At the PET-OMat-S (machine-learned potential) level, TiCo4Cu3 [I4/mmm] shows an elastic stiffness coefficient c44 of 102.0 GPa, a Voigt-Reuss-Hill Poisson ratio ν_VRH of 0.319, an aggregate compressional wave velocity VP of 5.480 km/s, a polycrystalline transverse sound velocity of 2.823 km/s and a ΘD (elastic) of 414.7 K.
At the DFT-PBEsol level, MgZrCuAg [F-43m] shows an elastic stiffness coefficient c44 of 60.60 GPa, a Voigt-Reuss-Hill Poisson ratio ν_VRH of 0.325, an aggregate compressional wave velocity VP of 4.853 km/s, a polycrystalline transverse sound velocity of 2.470 km/s and a ΘD (elastic) of 319.4 K.
According to PET-OMat-S (machine-learned potential), Cs5AuBr4 [I4/mmm] has an elastic stiffness coefficient c44 of 3.21 GPa, a Voigt-Reuss-Hill Poisson ratio ν_VRH of 0.294, an aggregate compressional wave velocity VP of 2.102 km/s, a polycrystalline transverse sound velocity of 1.135 km/s and a ΘD (elastic) of 101.9 K.
At the MACE-MPA-0 (machine-learned potential) level, Ti3Ta3C2N4 [P3m1] shows an elastic stiffness coefficient c44 of 49.06 GPa, a Voigt-Reuss-Hill Poisson ratio ν_VRH of 0.377, an aggregate compressional wave velocity VP of 6.239 km/s, a polycrystalline transverse sound velocity of 2.776 km/s and a ΘD (elastic) of 428.2 K.
According to PET-OMat-S (machine-learned potential), NiCu2Si [I-4m2] has an elastic stiffness coefficient c44 of 76.69 GPa, a Voigt-Reuss-Hill Poisson ratio ν_VRH of 0.361, an aggregate compressional wave velocity VP of 5.465 km/s, a polycrystalline transverse sound velocity of 2.546 km/s and a ΘD (elastic) of 378.6 K.
At the MACE-MPA-0 (machine-learned potential) level, AgInAu2Sn2 [R3m] shows an elastic stiffness coefficient c44 of 10.31 GPa, a Voigt-Reuss-Hill Poisson ratio ν_VRH of 0.411, an aggregate compressional wave velocity VP of 2.757 km/s, a polycrystalline transverse sound velocity of 1.072 km/s and a ΘD (elastic) of 125.0 K.
According to SevenNet-0 (machine-learned potential), NaLaBi2O6 [R3] has an elastic stiffness coefficient c44 of 37.26 GPa, a Voigt-Reuss-Hill Poisson ratio ν_VRH of 0.306, an aggregate compressional wave velocity VP of 4.103 km/s, a polycrystalline transverse sound velocity of 2.169 km/s and a ΘD (elastic) of 286.6 K.
At the PET-MAD-S 1.6 (machine-learned potential) level, Hf5Pt3 [P-4m2] shows an elastic stiffness coefficient c44 of 20.60 GPa, a Voigt-Reuss-Hill Poisson ratio ν_VRH of 0.374, an aggregate compressional wave velocity VP of 3.550 km/s, a polycrystalline transverse sound velocity of 1.593 km/s and a ΘD (elastic) of 202.3 K.
At the PET-OMat-S (machine-learned potential) level, Ga4PAs2Sb [P-4m2] shows an elastic stiffness coefficient c44 of 46.62 GPa, a Voigt-Reuss-Hill Poisson ratio ν_VRH of 0.238, an empirically predicted hardness HV of 5.544 GPa, an aggregate compressional wave velocity VP of 4.658 km/s, a polycrystalline transverse sound velocity of 2.731 km/s and a ΘD (elastic) of 310.3 K.
According to DFT-PBEsol, BeSiBi2 [I-42d] has an elastic stiffness coefficient c44 of 40.12 GPa, a maximum phonon frequency at Γ (simulation cell) of 465.8 cm⁻¹, a Voigt-Reuss-Hill Poisson ratio ν_VRH of 0.243, an aggregate compressional wave velocity VP of 3.651 km/s, a polycrystalline transverse sound velocity of 2.128 km/s and a ΘD (elastic) of 234.9 K.
At the SevenNet-l3i5 (machine-learned potential) level, YScTa [I4mm] shows an elastic stiffness coefficient c44 of 10.63 GPa, a Voigt-Reuss-Hill Poisson ratio ν_VRH of 0.442, an aggregate compressional wave velocity VP of 3.786 km/s, a polycrystalline transverse sound velocity of 1.218 km/s and a ΘD (elastic) of 144.2 K.
At the MACE-MPA-0 (machine-learned potential) level, Lu2ScInO [P4/mmm] shows an elastic stiffness coefficient c44 of 73.05 GPa, a Voigt-Reuss-Hill Poisson ratio ν_VRH of 0.220, an aggregate compressional wave velocity VP of 4.302 km/s, a polycrystalline transverse sound velocity of 2.579 km/s and a ΘD (elastic) of 312.7 K.